Formula; Space group; System; Functional; Result
Sr6AsN; C2/m; -; r2SCAN+D3(BJ); density of states within about 0.2 eV of the Fermi energy 0.757 states/eV per atom
Al3In2RhY3; P-62m; -; SCAN; cell volume per atom 21.5 Å³ per atom
CuNi; Pmma; constrained to the PtCu lattice; r2SCAN+rVV10; "density of states within about 0.2 eV of the Fermi energy 0.961 states/eV per atom; avg. Fermi velocity v_F 2.875 10⁵ m/s; degree of spin polarisation around E_F -65.07 %; maximum spin magnetic moment on a single atom 0.652 μB"
Al3GaN2P2; Pm; uniaxial strain ε = +1.5% along [001]; MACE-MPA-0 (machine-learned potential); "elastic strain energy 1.418 meV atom⁻¹; applied uniaxial stress (σ > 0 for tension) 2.015 GPa"